Simulation summary

Task: estimate the rev-vdW-DF2 result for the band of the Si-N stretch of NH2 bonded to Si (mixed with the motion of the slab's own bonds; 7 modes per cell) at the reacting site before the step N-H* + HfI4 → N-HfI3* + HI on β-Si₃N₄(0001) with 6.0 NH₂/nm² and 6.0 NH/nm² (supercell cross-section 1.5 nm²).
Answer: mean length of the stretching bonds 1.741 Å

Task: estimate the rev-vdW-DF2 result for the band of the C-H stretch of CH2 bonded to C and two Ru (the higher in wavenumber of 2 such; one mode per cell) at the reacting site after the step ZnEt2 → ZnEt* + Et* on Ru(0001) + 1/4 ML O (hcp hollows, 2×2) (supercell cross-section 1.0 nm²) (remark: the product may have lower forms).
Answer: mean length of the stretching bonds 1.105 Å

Task: estimate the r²SCAN+rVV10 result for the band of the Al-O stretch of OH bonded to two Al and Hf (mixed with the Hf-O stretch of OH bonded to Hf; one mode per cell) at the reacting site after the step O-HfCl3* + H2O → O-HfCl2(OH)* + HCl (earlier: HfCl4 binds at O-H and loses Cl as HCl) on hydroxyl-terminated α-Al₂O₃(0001) (15.3 μ-OH/nm²) (supercell cross-section 1.4 nm²) (remark: the product may have lower forms).
Answer: mean length of the stretching bonds 1.857 Å and Cartesian force constant between the bond's two atoms (along the bond) 7.4 eV/Å²

Task: estimate the GGA-PBEsol result for the band of the symmetric C-H stretch of CH3 bonded to O (one mode per cell) at the reacting site after the step O-H* + Hf(MeCp)2Me(OMe) → O-Hf(MeCp)Me(OMe)* + MeCpH on α-cristobalite SiO₂(101) surface with 4.9 single silanol groups per nm² (supercell cross-section 1.6 nm²) (remark: the product may have lower forms).
Answer: mean length of the stretching bonds 1.106 Å

Task: estimate the rev-vdW-DF2 result for the band of the Zn-O stretch of O bonded to Hf and Zn (mixed with the Zn-O stretch of OH bonded to Hf and Zn; one mode per cell) at the reacting site after the step O-H* + HfCl4 → O-HfCl3* + HCl on OH-terminated wurtzite ZnO(0001) (5.6 bridging OH nm⁻²) (supercell cross-section 1.1 nm²) (remark: the slab has an unscreened polarization field; the product may have lower forms).
Answer: mean length of the stretching bonds 1.906 Å

Q: What does HSE06-D3(BJ) give for the band of the Al-N stretch of NH2 bonded to Al (the higher in wavenumber of 2 such; one mode per cell) at the reacting site before the step N-H* + HfCl4 → N-HfCl3* + HCl on AlN(101̄0) with NH₂ and H coadsorbed one per site on all first-layer Al and N atoms respectively (supercell cross-section 0.9 nm²)?
A: The mean length of the stretching bonds is 1.828 Å.

Task: estimate the r²SCAN+rVV10 result for the band of the antisymmetric Ge-H stretch of GeH3 bonded to Ir (one mode per cell) at the reacting site after the step GeH4 → GeH3* + H* on clean Ir(111) (supercell cross-section 1.0 nm²) (remark: the product may have lower forms).
Answer: mean length of the stretching bonds 1.535 Å and Cartesian force constant between the bond's two atoms (along the bond) 15.0 eV/Å²

Q: What does GGA-PBEsol give for the band of the O-H stretch of hydrogen-bonded OH bonded to Ga and Hf (one mode per cell) at the reacting site after the step O-H* + GaEt3 → O-GaEt2* + C2H6 on hydroxylated (1̄11) surface of monoclinic HfO₂ with 2.3 terminal OH/nm² and 2.3 bridging OH/nm² (supercell cross-section 1.3 nm²) (remark: the product may have lower forms)?
A: The mean length of the stretching bonds is 0.979 Å.

Task: estimate the rev-vdW-DF2 result for the band of the symmetric C-H stretch of CH3 bonded to C (3 modes per cell) at the reacting site after the step N-H* + Hf(NEtMe)4 → N-Hf(NEtMe)3* + HNEtMe on 2×1-reconstructed (100) face of silicon with each row consisting of identically oriented NH₂–Si–Si–H dimers (supercell cross-section 1.2 nm²) (remark: the product may have lower forms).
Answer: mean length of the stretching bonds 1.104 Å

Task: estimate the r²SCAN+rVV10 result for the band of the antisymmetric Si-C stretch of CH3 bonded to Si (mixed with the rock of CH3 bonded to Si; N-Si stretch of Si bonded to three C and N; the higher in wavenumber of 2 such; one mode per cell) at the reacting site after the step SiMe3Cl → SiMe3* + Cl* on clean TiN(100) (supercell cross-section 1.2 nm²) (remark: the product may have lower forms).
Answer: mean length of the stretching bonds 1.886 Å, Cartesian force constant between the bond's two atoms (along the bond) 13.0 eV/Å² and share of the named motion in the band 24 %

Q: What does rev-vdW-DF2 give for the band of the Si-O stretch of OH bonded to Si (2 modes per cell) at the reacting site after the step O-H* + MoO2Cl2 → O-MoO2Cl* + HCl on Si0.5Ge0.5(100), with OH on each dimer's Si and H on its Ge, on alternate sides of the row (1.2 nm² cell) (remark: one random arrangement of the alloy; the product may have lower forms)?
A: The mean length of the stretching bonds is 1.665 Å.

Q: What does GGA-PBEsol give for the band of the O-H stretch of OH bonded to Ga and In (one mode per cell) at the reacting site after the step O-H* + O-SiH2(NHtBu)* → (O)2SiH2* + tBuNH2 (earlier: SiH2(NHtBu)2 binds at O-H and loses NHtBu as tBuNH2) on InGaZnO₄ (amorphous, surface OH: 6.9 nm⁻²) (supercell cross-section 1.2 nm²) (remark: one small patch, and a learned potential made the glass; the product may have lower forms)?
A: The mean length of the stretching bonds is 0.975 Å.

Q: What does r²SCAN+rVV10 give for the band of the antisymmetric B-H stretch of BH2 bonded to Ge (one mode per cell) at the reacting site after the step BH3(g) → BH2* + H* (at two bonded surface atoms (bare Ge and bare Ge)) on Ge(110) covered with hydrogen except at the reacting site (supercell cross-section 1.4 nm²) (remark: the product may have lower forms)?
A: The mean length of the stretching bonds is 1.191 Å and the Cartesian force constant between the bond's two atoms (along the bond) is 22.5 eV/Å².

Q: What does GGA-PBEsol give for the band of the Hf-O stretch of O bonded to Hf and Zr (one mode per cell) at the reacting site before the step O-H* + O-HfCl3* → (O)2HfCl2* + HCl (earlier: HfCl4 binds at O-H and loses Cl as HCl) on hydroxylated (1̄11) surface of monoclinic ZrO₂ with 4.5 bridging OH groups per nm² (supercell cross-section 1.3 nm²)?
A: The mean length of the stretching bonds is 1.896 Å.

Task: estimate the r²SCAN+rVV10 result for the band of the Ga-O stretch of OH bonded to Ga (6 modes per cell) on GaAs(110) with OH and H coadsorbed one per site on all first-layer Ga and As atoms respectively (supercell cross-section 1.4 nm²).
Answer: mean length of the stretching bonds 1.822 Å and Cartesian force constant between the bond's two atoms (along the bond) 17.2 eV/Å²

Task: estimate the rev-vdW-DF2 result for the band of the antisymmetric Ru-C stretch of C bonded to O and Ru (mixed with the skeletal bend at C bonded to three C and Ru; 2 modes per cell) at the reacting site after the step Ru(dmbd)(CO)3 → Ru(dmbd)(CO)2* + CO* (dmbd = 2,3-dimethylbutadiene) on clean Al(111) (supercell cross-section 1.1 nm²) (remark: the product may have lower forms).
Answer: mean length of the stretching bonds 1.899 Å

Task: estimate the rev-vdW-DF2 result for the band of the Mo-Cl stretch of Cl bonded to Cu and Mo (one mode per cell) at the reacting site after the step MoO2Cl2 → MoO2Cl* + Cl* on clean Cu(110) (supercell cross-section 1.1 nm²) (remark: the product may have lower forms).
Answer: mean length of the stretching bonds 2.355 Å

Task: estimate the rev-vdW-DF2 result for the band of the antisymmetric N-H stretch of weakly hydrogen-bonded NH2 bonded to Ga (one mode per cell) at the reacting site after the step N-H* + HfCl4 → N-HfCl3* + HCl on GaN(10-10), with one NH2 on each top Ga and one H on each top N (1.0 nm² cell) (remark: the product may have lower forms).
Answer: mean length of the stretching bonds 1.025 Å

Q: What does rev-vdW-DF2 give for the band of the symmetric C-H stretch of CH3 bonded to O (one mode per cell) at the reacting site before the step OMe* + H* → MeOH (earlier: MeOH dissociates at a bond to H) on bare Rh(111) (1.0 nm² cell)?
A: The mean length of the stretching bonds is 1.102 Å.

Task: estimate the rev-vdW-DF2 result for the band of the antisymmetric C-H stretch of CH3 bonded to Si (6 modes per cell) at the reacting site after the step SiMe3(NMe2) → SiMe3* + NMe2* on O-covered W(110) (2×1, 0.5 ML, threefold hollows) (supercell cross-section 1.1 nm²) (remark: the product may have lower forms).
Answer: mean length of the stretching bonds 1.102 Å